First-principles data

| crystal | symmetry | system | method | reciprocal of the direction-averaged inverse hole effective mass [m₀] | strain energy per atom [meV atom⁻¹] | uniaxial stress (+ tensile, − compressive) [GPa] |
|---|---|---|---|---|---|---|
| ZrSi2O6 | C2 | -1% uniaxial strain along [100] | GGA-PBE | 3.822 | 0.411 | -0.696 |